DFT results

According to HSE06 hybrid DFT, Li2InAlS4 (space group Pc) has a computed band gap Eg of 4.03 eV.

At the r2SCAN meta-GGA level, tetragonal FeRhIr (space group P4/mmm, No. 123) shows a heat of formation of -0.10 eV per atom.

At the r2SCAN meta-GGA level, tetragonal La₂Cr₂As₂O₃ (space group I4/mmm, No. 139) shows a ferromagnetic stabilization energy relative to the lowest competing magnetic order of -222 meV per magnetic atom.

At the HSE06, on the structure from r2SCAN+rVV10, of the electrons alone, at long wavelengths level, Cu3NbS4 (space group I222) shows a HSE06 refractive index of 2.756 and a Δn (HSE06) of 0.389.